Simulation summary

Formula & Space group & Method & Lowest zone-center optical phonon frequency (negative if imaginary) [cm⁻¹] \\
\hline
AlNi₂Ga & Fm3̄m, No. 225 & PET-OMat-S (machine-learned potential) & 151.5 \\
Zn₃Sb₂S₂Cl₈ & C2/m, No. 12 & PET-MAD-S 1.6 (machine-learned potential) & -73.13 \\